According to DFT-r2SCAN, Ca1 Mg11 Zn1 in C2/m, no. 12 has a formation energy of 0.0 eV/atom.

According to r2SCAN+U, Br4 Tl1 U1 in C2/c, no. 15 has a formation energy of -1.5 eV/atom.

According to DFT-r2SCAN, Ag1 Y6 Zn5 in Cmmm, no. 65 has a formation energy of -0.4 eV/atom.

At the r2SCAN+rVV10 level, Br3 Cl1 Np1 in Pmma, no. 51 shows a formation energy of -1.7 eV/atom.

According to r2SCAN+rVV10, C26H28N4O10 in P-1, no. 2 has a formation energy of -0.4 eV/atom.

At the DFT-r2SCAN level, Ni3RhIr2 in Fddd shows a formation energy of 0.0 eV/atom.

At the r2SCAN+rVV10 level, Au1 Ga1 Mg2 Se4 in I-42m, no. 121 shows a formation energy of -0.9 eV/atom.

At the r2SCAN+U level, Hf1 K2 O6 Pu1 in Fm-3m, no. 225 shows a formation energy of -2.9 eV/atom.

According to DFT-r2SCAN, Gd2 Ge2 In1 in P4/mbm, no. 127 has a formation energy of -0.8 eV/atom.

According to DFT-r2SCAN, Ca1 In3 Y5 in P63/mcm, no. 193 has a formation energy of -0.5 eV/atom.

According to DFT-r2SCAN, Ru3Pt in P-6m2 has a formation energy of 0.0 eV/atom.

At the DFT-r2SCAN level, Cu2 Ir2 Zn3 in P-1, no. 2 shows a formation energy of -0.1 eV/atom.